Bi2ScO4Br (P4/mmm) by DFT-r2SCAN -> density 7.651 g/cm³, mean distance to the nearest neighbour 2.374 Å, lattice constant a 3.782 Å, lattice constant c 9.208 Å, mean distance from the Sc site to its 8 nearest neighbours 2.280 Å